1. Sr4Sn3O10 in I4/mmm, #139: DFT (r2SCAN) strongest Raman line 613 cm-1, strongest Raman line percent of area 62, strongest Raman line efficiency 53 ×10⁻⁹ per cm per sr, total Raman efficiency 86 ×10⁻⁹ per cm per sr, mean electronic permittivity 3.76